Calculated properties

Formula  Symmetry  System  Functional  Remark  Result
Ti2N2ClBr  Pmm2  sheet, 3 layers  RPBE  doubtful  ionization potential 5.48 eV
SbGaSe2Te  Cm  sheet, 2 layers  PBE+D3(BJ)  doubtful  work function φ 4.53 eV